LaScPt2Zn [I-4m2] / hybrid DFT (HSE06) / computed band gap: 0.0 eV
Mg5CdS2Se2Te2 [P1, triclinic] / hybrid DFT (HSE06) / computed band gap: 2.6 eV
CsMg4PAs2 [P4/mmm, tetragonal], (100) biaxial strain, ε = +2% / DD-PBE0 / computed band gap: 2.2 eV
Sb4AlN5 [R3m], on the lattice of In4AlN5 / hybrid DFT (HSE06) / computed band gap: 0.0 eV
gallium aluminum antimonide Ga3Al2Sb5 [R3m, rhombohedral] / DD-r2SCANH / computed band gap: 0.9 eV; vs experimental value: Al0.4Ga0.6Sb (alloy, F-43m): band gap 1.16 eV (300 K, cast ingot, p-type 8.6e17 to 2.8e18 cm-3, optical)
Ba-Mg-Ga compound BaMgGa [P4/nmm, tetragonal] / hybrid DFT (HSE06) / computed band gap: 0.0 eV
Pd-Au-Zn compound Pd2AuZn3 [P4/mmm, tetragonal], at 10 GPa / DFT-LDA / computed band gap: 0.0 eV
Cd2HgS2Se [P1] / PBEsol0 / computed band gap: 1.9 eV
hafnium tin sulfide HfSn2S6 [R-3, rhombohedral], at 0.5 GPa / rVV10 / computed band gap: 0.3 eV
NaHS [P21/m] / DFT (PBEsol) / computed band gap: 3.1 eV
Y-Ru-Pd-Zn compound Y2RuPdZn [Imm2, orthorhombic] / HSEsol / computed band gap: 0.0 eV
HZnOF [Pnma, orthorhombic] / DFT-LDA / computed band gap: 2.5 eV; vs experimental value: HZnOF (Pna21): optical gap 3.6 eV (298 K, direct transition assumed in Tauc analysis, UV-Vis Tauc plot)
AuPAs [P3m1, trigonal] / DFT-LDA / computed band gap: 0.0 eV
strontium carbide SrC2 [P42/mnm, tetragonal] / hybrid DFT (HSE06) / computed band gap: 3.2 eV
Re2MoS3Se2Te [Cm, monoclinic] / HSE06+D3(BJ) / computed band gap: 0.6 eV
Ru-Ni-Mg-Ga compound RuNiMgGa [F-43m, cubic], lattice parameters set to RuNiZnGa values / HISS / computed band gap: 0.0 eV
CaGeO3 [Pm-3m, cubic], lattice parameters set to CaSiO3 values / DFT-LDA / computed band gap: 2.7 eV
VPt3 [Pm-3m], -1% uniaxial strain along [111] / hybrid DFT (HSE06) / computed band gap: 0.0 eV
ZnTeO4 [P2/c, monoclinic], at 12 GPa / RS-DDH / computed band gap: 3.7 eV
V2TiSiC4 [P3m1], +0.75% uniaxial strain along [0001] / DFT (PBEsol) / computed band gap: 0.0 eV
Cd3SSe2 [P3m1] / hybrid DFT (HSE06) / computed band gap: 1.6 eV
Ta-Ti-Zn-Ga compound TaTiZnGa [I-4m2, tetragonal], lattice parameters set to ZrTiZnGa values / DFT-LDA / computed band gap: 0.0 eV
Sc-Pt-In compound ScPt2In [Fm-3m, cubic] / mBEEF / computed band gap: 0.0 eV
Ca-Ni compound CaNi3 [R-3m, rhombohedral] / hybrid DFT (HSE06) / computed band gap: 0.0 eV